Simulation summary

At the PBEsol level, the band of the O-H stretch of OH bonded to Si (one mode per cell) at the reacting site after the step O-HfBr3* + H → O-HfBr2* + HBr (earlier: HfBr4 binds at O-H and loses Br as HBr) on low-cristobalite SiO2(101) (single-silanol coverage: 4.9 nm⁻²) (1.6 nm² cell) (remark: not checked against measurements; the product may have lower forms) shows an integrated IR absorption intensity per cell, polarised along the surface normal of 49 km/mol.